Within PBE+D3(BJ), a two-dimensional crystal of WS2 (No. 194) (number of layers: 2) is found to have a cleavage energy of 0.58 J/m². Within DFT (LDA), an ordered In0.5Al0.5Sb(11-20) slab (No. 160) (slab thickness = 4.5 Å) is found to have an electron affinity of 3.83 eV.